We ran PET-OMat-S (machine-learned potential) on Sn$_{2}$AgCo (space group Pmn2$_{1}$) and found that its formation enthalpy is 0.1 eV/atom.
We ran PBE+U on AlFeLi$_{2}$O$_{4}$ (space group Pc) and found that its formation enthalpy is -2.5 eV/atom.